Computed values

LDA gives PdTeSe [Pmn21] a K0 of 104 GPa.
N12 predicts that ZnSc2GeN4 [I-42m] (using the ZnGa2GeN4 cell parameters) has a K0 of 256 GPa.
r2SCAN predicts that TiCoNi2 [P4/mmm] has a K0 of 205 GPa.
Stillinger-Weber (force field) predicts that Hg2Cd3Se4Te [Imm2] has a K0 of 50 GPa.
PBEsol gives WPt6Ga [P4/mmm] a K0 of 270 GPa.
PET-OMat-S (machine-learned potential) predicts that RbGdTe2 [R-3m] has a K0 of 26 GPa.
GFN1-xTB (tight binding) gives TaSi5C6 [P-4m2] a K0 of 187 GPa.
r2SCAN gives IrSn [R-3m] a K0 of 173 GPa.
SG4 gives Rb2AuCuSe2 [C2/m] a K0 of 15 GPa.
GFN1-xTB (tight binding) predicts that TaPd7 [C2/m] has a K0 of 164 GPa.
SevenNet-l3i5 (machine-learned potential) predicts that ZrAgF6 [Fm-3m] has a K0 of 77 GPa.
HSE06 predicts that Al2Se3S2 [Cm] has a K0 of 17 GPa.